Calculated properties

At the harmonic transition-state theory on RPBE//rev-vdW-DF2 level, SiCl₄* → SiCl₃* + Cl* on Si-precovered Co/Si-terminated CoSi(100) (13.7 Si/nm²) (1.17 nm² cell) (remark: the saddle is mainly another motion than the bond's breaking; may be too fast, as any rise to the separated fragments isn't counted; the reactant is unbound in this method, so this means little) shows a log10 of the forward rate constant in s⁻¹ (200 °C) of 2.5, a log10 of the forward rate constant in s⁻¹ (300 °C) of 4.2 and a log10 of the forward rate constant in s⁻¹ (400 °C) of 5.4.
According to r2SCAN, a Zn atom (bonded to 4 O; 3.69 Å from the defect) at interstitial H (charge -1; as H on metal; nearest metals Ga at 1.6 Å, Ga at 2.1 Å, In at 3.1 Å, Ga at 3.3 Å and Ga at 3.4 Å) in amorphous phase of In-Ga-Zn-O with 1:4:1 cation stoichiometry (remark: such values missed their lab check; a learned potential made the glass; usually not the lowest form at this charge; includes a lasting rearrangement of the glass) has a quadrupole coupling C_Q of ⁶⁷Zn of -11.3 MHz and a field-gradient asymmetry η of 0.53.
At the r2SCAN+rVV10 on rescaled rev-vdW-DF2 geometries level, subsurface oxygen occupying an interstitial position in W(110) (the most weakly bound atom of an adsorbed layer of 10.5 O atoms/nm² (6 per cell), with the others left on the surface, most stable site up to 2.15 Å deep) (remark: the same calculation in rev-vdW-DF2 missed its lab check on pure metals) shows an energy relative to O on the surface of 3.90 eV.
At the HSE06 level, a near-interface arsenic vacancy in the HfO₂/In-terminated InAs(001) stack (1.9 Å into the InAs from interface 1, the upper cation-terminated (001) face of InAs against HfO2, at a site bonded to 4 In) (remark: one site in one model; one charge is only metastable; this method missed its lab check) shows a vertical level above valence band of InAs (charge +2 to +3) of -0.38 eV, a relaxation energy after the vertical transition (charge +2 to +3) of 0.70 eV and a mass-weighted displacement ΔQ between the charge states (+3/+2) of 9.9 amu^½ Å.
According to HSE06 ΔSCF on r2SCAN+rVV10 geometries, a Sn atom (bonded to 4 N) of intact adsorbed Sn(NMe2)4 on fluorinated monoclinic HfO2(-111), with 18.3 F per nm² (coverage 0.76 per nm²) (remark: not checked against measurements; the surface is metastable, as it has a lower form; a bond of the surface opens) has a core-level Sn 3d5/2 binding-energy shift (relative to Sn bonded to 4 N in gaseous Sn(NMe2)4) of 2.75 eV.
According to r2SCAN + T-matrix and Boltzmann transport, interstitial As in 4H-SiC (P63mc) (4H polytype, neutral, 1 unpaired electron, 1e20 defects/cm³, averaged over directions) (remark: this method missed its lab check; leaves out scattering by the defect's spin or reorientation) has a lattice thermal conductivity at 300 K (free paths limited by boundaries to 20 nm) of 21.1 W/(m K), a lattice thermal conductivity at 300 K (free paths limited by boundaries to 100 nm) of 39.1 W/(m K) and a lattice thermal conductivity at 300 K (free paths limited by boundaries to 1000 nm) of 63.3 W/(m K).
According to rev-vdW-DF2, RuCl₂(CO) adsorbed on the Al/Ru-terminated RuAl(110) surface (remark: this method missed its lab check) has a formation energy (against Ru(s), CH4(g), H2O(g), HCl(g) and H2(g)) of -0.63 eV.
At the PBEsol ΔSCF on r2SCAN geometries level, the Si–Si complex (Si_{Ge}–Si_{Ge}) in α-Ge (at the measured lattice, charge 0, atom: Si with 1 Si at 2.37 Å and 3 Ge at 2.41 Å, part of the defect) (remark: such values missed their lab check; one k-point can split like atoms by about 0.3 eV; the frozen core may make Si's shifts 10 to 20% too large) shows a core-level Si 2p binding-energy shift (relative to Si on Ge's site at charge 0) of -0.01 eV.
At the r2SCAN+rVV10 level, a gain peak (mostly the antisymmetric deformation of CH3 bonded to C) in the infrared difference spectrum (after less before, reacting groups only, field normal to the surface, 20 cm-1 line width) of the step O-H* + SiMe3(NEt2) → O-SiMe2(NEt2)* + CH4 on α-cristobalite SiO₂(101) with a single-silanol density of 4.9 nm⁻² (1.6 nm² cell) (remark: such values missed their lab check in r2SCAN+rVV10; the product may have lower forms) shows a harmonic wavenumber of 1474 cm-1.
At the transition-state theory on r2SCAN+rVV10 level, a single Sn atom adsorbed on monolayer MoTe₂ (remark: this method missed its lab check on barriers; a lower route may have been missed; functionals disagree on its spin; the prefactor is assumed, and may be tenfold off) shows a rate per path of hopping in the easiest direction (25 °C) of 2.6e+10 s⁻¹, a rate per path of hopping in the easiest direction (100 °C) of 9.7e+10 s⁻¹ and a rate per path of hopping in the easiest direction (250 °C) of 4.8e+11 s⁻¹.
At the ωB97M-V//r2SCAN+rVV10 level, the ligand transfer F* + HCOOH → HCOO* + HF, which hands HCOO to a top Zr atom (originally bonded to 6 F) on β-ZrF4(100) (1.54 nm² cell) (remark: r2SCAN+rVV10 missed its lab check on barriers; the product has a lower form; the saddle may be that of another motion) shows an overall barrier (largest rise from any state to a later one, desorption included) of 2.10 eV.
According to HSE06, an added O atom (bonded to 1 O at 1.46 Å and 1 In at 2.21 Å with an angle of 104°; 3.2 Å into the amorphous InGaZnO4 from the interface) at interstitial O (charge 0; 3.2 Å into the amorphous InGaZnO4 from the interface) in a stack of amorphous SiO2 on amorphous InGaZnO4 (remark: one small model of the interface; includes a wider rearrangement of the stack) has an intrinsic-atomic-orbital (IAO) charge of O (ground state) of -0.50 e.
According to G0W0@ωB97X-D3(BJ)//ωB97X-D3(BJ), gaseous HfCl3(StBu) (name: (tert-butanethiolato)trichlorohafnium) (remark: not checked against measurements) has a binding energy of occupied level 7 (counted from the highest, with levels of like energy grouped) of 12.6 eV, a binding energy of occupied level 8 (counted from the highest, with levels of like energy grouped) of 12.7 eV, a binding energy of occupied level 9 (counted from the highest, with levels of like energy grouped) of 13.1 eV, a binding energy of occupied level 10 (counted from the highest, with levels of like energy grouped) of 13.7 eV, a binding energy of occupied level 11 (counted from the highest, with levels of like energy grouped) of 13.7 eV and a binding energy of occupied level 12 (counted from the highest, with levels of like energy grouped) of 14.5 eV.
At the PBEsol on HSE06 geometries level, Ag on Zn's site next to N on O's site in wurtzite ZnO (P63mc) (charge +1, spin 1/2, about Cs symmetry, nucleus: Ag with 1 N at 2.12 Å, 2 O at 2.32 to 2.33 Å and 1 Zn at 2.71 Å, part of the defect, 2.12 Å from the atom with the most spin) (remark: this charge is never the stable one; the ground state is unsure) shows a net spin on the atom (in its Voronoi cell) of 0.020 electrons.
According to binary-encounter-Bethe (BEB) theory on G0W0 levels//ωB97X-D3(BJ), gaseous CoCl2(NCMe) (name: (acetonitrile)dichlorocobalt) (remark: not checked against measurements) has a peak total electron-impact ionization cross section of 16.3 Å² and an electron energy at the peak of the ionization cross section of 82 eV.
According to DD-RSH-CAM, interstitial Pt (Ptᵢ) in zinc blende BN (remark: a lower state may be missing; the guest may have taken a host atom's site; not converged with the cell's size; this method missed its lab check on levels) has a zero phonon line (electron capture at charge +1) of 3.40 eV, a relaxation energy (electron capture at charge +1) of 0.60 eV, a mean phonon energy (electron capture at charge +1) of 139 meV, a classical barrier to nonradiative capture (electron capture at charge +1) of 3.30 eV, an emission peak if radiative (electron capture at charge +1) of 2.81 eV and an emission width at 300 K (electron capture at charge +1) of 0.68 eV.
At the r2SCAN-D4//ωB97X-D3(BJ) level, the product complex of the vapor-phase ligand redistribution SiHCl₃ + In(CH₃)₃ → SiHCl₂CH₃ + In(CH₃)₂Cl (singlet) (remark: not checked against measurements) shows an enthalpy at 298 K relative to the separated reactants of -120.5 kJ/mol.
At the HSE06 level, the Ga–F complex (Ga_{In}–Fᵢ) in c-In₂O₃ (charge 0, spin 1/2, on the In site with 6 O at a mean 2.18 Å, about C1 symmetry, nucleus: O with 1 Ga at 2.12 Å and 3 In at 2.16 to 2.21 Å, 2.49 Å from the atom with the most spin) shows an isotropic ¹⁷O hyperfine coupling a of -24.1 MHz, an axial ¹⁷O hyperfine coupling b (A∥ = a + 2b) of -17.4 MHz, a quadrupole coupling eQVzz/h of ¹⁷O of -0.85 MHz, a field-gradient asymmetry η of 0.61, a net spin on the atom (in its Voronoi cell) of 0.100 electrons and a net s spin on the atom (in its PAW sphere) of 0.004 electrons.
At the r2SCAN+rVV10 level, ZrCl₄ on an initially clean, non-crystalline Al₂O₃ surface (coverage 0.90 per nm², intact) (remark: one small patch, and a learned potential made the glass; at best metastable, as a reacted form is lower in r2SCAN+rVV10) shows a deformation energy of the surface of 1.70 eV, a deformation energy of the adsorbate of 1.96 eV, an interaction energy of the deformed adsorbate and surface of -6.76 eV, a nonlocal dispersion term of the adsorption energy of -0.43 eV, a zero-point energy change on adsorption of 0.04 eV and a highest harmonic wavenumber of the adsorbate of 403 cm-1.
At the HSE06 on r2SCAN geometries level, an O atom (bonded to 3 Ga; 2.83 Å from the defect) at an O vacancy (charge 0; the missing O was bonded to 3 Ga; nearest metals Ga at 1.6 Å, Ga at 1.7 Å, Ga at 2.3 Å, Ga at 3.2 Å and Ga at 3.3 Å) in a-Ga-Zn-O (cation ratio Ga:Zn = 5:1) (remark: such values missed their lab check; a learned potential made the glass; includes a lasting rearrangement of the glass) shows a quadrupole coupling C_Q of ¹⁷O of 6.05 MHz.
According to r2SCAN on r2SCAN+rVV10 geometries, a surface Cu atom (bonded to 9 Cu, and to Sn of the adsorbate; level with the adsorbate-free surface's top heavy atom; one of 2 alike) beside intact adsorbed Sn(NMe2)4 on bare Cu(111) (coverage 0.67 per nm²) (remark: partly dissociated, with a bond stretched by over 18%; at best metastable, as a reacted form is lower) has a Bader charge of Cu (ground state) of -0.08 e and a Bader charge of Cu (with the core hole, counting its charge) of 0.41 e.
At the r2SCAN level, Pt migration by the vacancy mechanism in NbC (Fm-3m) (on C's site, paired with a vacancy of C) shows a Bader charge of Pt (at the transition state) of -1.09 e, a magnetic moment of Pt (at the transition state) of 0 μB, a relaxation volume (at the transition state) of 19.5 Å³, a shortest Pt-C distance (at the transition state) of 2.06 Å and a shortest Pt-Nb distance (at the transition state) of 2.47 Å.
At the HSE06 on r2SCAN+rVV10 geometries level, AlN (wurtzite), Li content 2.08% and Ti content 4.17% of cation sites (stress-free, one quasi-random Al45Ti2LiN48 cell, uniform polarization reversal through the layered hexagonal structure) (remark: not checked against measurements) shows a switching barrier of 175.1 meV per formula unit.
At the HSE06 level, an O vacancy with added N near the interface of amorphous Al2O3 on amorphous In3GaZn2O8 (2.6 Å into the amorphous In3GaZn2O8 from interface 1) (remark: one site in one model; the glass itself may hold the carrier; the defect moves or rebonds away from this site; includes a wider rearrangement of the stack; this method missed its lab check) shows a transition level above valence band of amorphous In3GaZn2O8 (+4/-1) of 1.83 eV.